{"formula": "Sb5Se5S2", "sg": "C2/m", "xc": "DFT (PBEsol)", "shortest nearest-neighbor distance [angstrom]": 2.650}